crystal	space group	functional	birefringence magnitude	refractive index n
Sr7W4O19	C2/m	r2SCANh, of the electrons alone, at long wavelengths	0.075	2.014